Simulation summary

crystal, theory, remark, result
amorphous La50Nb19Si17Bi14 oxide, r²SCAN+rVV10, a learned potential made the glass; this method failed its lab check; its conductivities tend to be low, vibrational thermal conductivity at 100 K in the Allen–Feldman model 0.358 W m-1 K-1; vibrational thermal conductivity at 150 K in the Allen–Feldman model 0.465 W m-1 K-1; vibrational thermal conductivity at 200 K in the Allen–Feldman model 0.538 W m-1 K-1; vibrational thermal conductivity at 250 K in the Allen–Feldman model 0.588 W m-1 K-1; vibrational thermal conductivity at 400 K in the Allen–Feldman model 0.665 W m-1 K-1; vibrational thermal conductivity at 500 K in the Allen–Feldman model 0.689 W m-1 K-1
amorphous La-doped HfO2 (9 cation % La), r²SCAN+rVV10, a learned potential made the glass, Cahill-Pohl lower limit to the thermal conductivity at room temperature 0.90 W m-1 K-1; high-T Cahill-Watson-Pohl minimum thermal conductivity 0.99 W m-1 K-1; longitudinal sound velocity 4.77 km/s; v_T 2.45 km/s